Simulation summary

formula	space group	system	functional	remark	result
the aqueous equilibrium [Sn(C2H8NO)(OH)(H2O)3]²⁺ + C2H7NO ⇌ [Sn(C2H8NO)2(OH)2]²⁺ + 2 H2O	-	ligand, in any protonation state: ethanolamine	ωB97M-V/C-PCM//B3LYP-D4 with no outer waters	the same calculation in ωB97M-V/SMD missed its lab check	log₁₀ K_bind (25 °C) 8.4
hexagonal lanthana	P-3m1, trigonal	Cr substitutional on La (CrLa), spin magnetic moments of 4 and 5 μB in charge states -1 and -2, respectively, metastable in charge state -1	r²SCAN	one charge is never the lowest (negative U); the spin is unsure; the host also self-traps holes; such barriers missed their lab check, and real ones can be far lower	non-radiative hole-capture barrier by Marcus theory, starting from charge state -2 1.96 eV
single Fe atom adsorbed at an A-type, square-microfaceted step of Ir(111)	-	-	transition-state theory on r2SCAN+rVV10	this method missed its lab check on barriers	downhill hop rate across the step edge, per path, 25 °C 50000 s⁻¹; downhill hop rate across the step edge, per path, 100 °C 1.8e+06 s⁻¹; downhill hop rate across the step edge, per path, 250 °C 1.1e+08 s⁻¹; downhill hop rate across the step edge, per path, 400 °C 1.1e+09 s⁻¹
amorphous As2Se3 network	-	reaction As-Se + HCl → As-Cl + H-Se of one molecule with one As-Se bond, for one 2.42 Å As–Se bond chosen for its low-energy transition state, attacked As coordinated by 3 Se, leaving Se by 2 As, As–Se–As angle 105°	transition-state theory on r2SCAN+rVV10	not checked against measurements; a learned potential made the glass; the attacked bond doesn't fully break; no tunnelling or back reaction	log₁₀ A (pre-exponential factor A in s⁻¹, with zero-point correction, 25 °C) 12.9; log₁₀ k (k in s⁻¹, from the reactant complex, 400 °C) 7.9; log10 of the number of reactions per bond per second at 400 °C when equilibrated with the gas at 1 bar 3.4; log₁₀ A (pre-exponential factor A in s⁻¹, with zero-point correction, 400 °C) 12.9; log₁₀ k (k in s⁻¹, from the reactant complex, 900 °C) 10.0; log10 of the number of reactions per bond per second at 900 °C when equilibrated with the gas at 1 bar 4.5
Al(CH3)2Cl adsorbed on Al-terminated RuAl(100) precovered with 14.9 Al per nm²	-	1.07 nm² cell	rev-vdW-DF2	the layer is metastable	shortest Al(adsorbate)–Al(surface) bond length 2.64 Å; minimum bond length from adsorbed-species chlorine to surface aluminum 2.27 Å; Al-C bond length of the adsorbed species 1.97 Å; Al-Cl bond length of the adsorbed species 2.43 Å
an extra Co atom in amorphous WO3	-	charge +2, Fermi level at mid-gap, mean over cells' lowest sites	DD-PBE0 on r2SCAN geometries	not checked against measurements; a learned potential made the glass; the glass settled further in some cells	insertion energy relative to an isolated Co atom -7.82 eV
clean germanium (001) surface with a 2×1 reconstruction	-	reaction SiHCl3(g) → SiCl3* + H* (dissociative adsorption; SiCl3 goes to the Sn atom and H to the Ge atom) at the two atoms of one dimer (bare Ge and bare Sn), 2.56 nm² surface cell	r2SCAN+rVV10	not checked against measurements	E_ads before reaction (negative = bound) -0.44 eV; energy of the product relative to the separated reactants -1.40 eV
thermal Pt ALD recipe on Pt(111) with Pt(CH3)2(cycloocta-1,5-diene) dosed first and HCHO second	-	doses: 10 Pa for 2 s then 100 Pa for 10 s, with 5 s purges, cod: 1,5-cyclooctadiene	a mean-field microkinetic model on r2SCAN+rVV10//rev-vdW-DF2 (worse than guessing on published processes)	this model missed its lab check; the precursor already loosens a ligand as it lands; the model has no sink for the precursor's carbon, so any that stays limits growth; no growth of Pt, with solid C favoured; that may be false, as this functional puts deposition too far uphill	net growth per cycle (GPC) of Pt at 100 °C 0.00 atoms/nm²; net growth per cycle (GPC) of Pt at 200 °C 0.00 atoms/nm²; net growth per cycle (GPC) of Pt at 300 °C 0.00 atoms/nm²; net growth per cycle (GPC) of Pt at 400 °C 0.00 atoms/nm²
elementary step AlH(CH3)2* → AlH(CH3)* + CH3* on IrAl(110) (Al/Ir termination) precovered with 7.8 CH3 per nm²	-	surface cell area 1.02 nm²	harmonic transition-state theory on RPBE//rev-vdW-DF2	the surface itself rearranges; the layer rearranges into a higher form than its reference, and a lower one may exist; the saddle has no imaginary mode on a rigid slab	log₁₀(k_−1/s⁻¹), reverse step, per site with θ = 1 for each reacting adsorbate, T = 300 °C 1.5
single zinc adatom at a close-packed step of W(110)	-	-	transition-state theory on RPBE with r2SCAN+rVV10's prefactor	the same calculation in r2SCAN+rVV10 missed its lab check on barriers	step-edge diffusion hop rate per path along the lower side of the step at 25 °C 4.6e+07 s⁻¹; step-edge diffusion hop rate per path along the lower side of the step at 100 °C 4.2e+08 s⁻¹; step-edge diffusion hop rate per path along the lower side of the step at 250 °C 5.2e+09 s⁻¹; step-edge diffusion hop rate per path along the lower side of the step at 400 °C 2.1e+10 s⁻¹
Si(001)(2×1)-H	-	band of the Si-B stretch of BH2 bonded to two Si (the lower in wavenumber of 2 such; one mode per cell) at the reacting site after the step BH3(g) + H* → BH2* + H2(g) (at a surface Si atom), cell area 2.4 nm²	rev-vdW-DF2	not checked against measurements; other bonds also changed, which the equation doesn't show; the product may have lower forms	surface-normal component of the infrared intensity per cell 0.7 km/mol
wurtzite AlN	P63mc	Ca on Al's site next to Ga on Al's site, charge 0, spin 1/2, about C1 symmetry, nucleus: Al with 4 N at 1.86 to 1.90 Å, 1.9 Å from the atom with the most spin	r2SCAN on HSE06 geometries	the isotropic part lacks core polarization	isotropic component of the aluminum-27 hyperfine interaction -25.9 MHz; ²⁷Al dipolar hyperfine coupling b (A∥ = a_iso + 2b) 0.55 MHz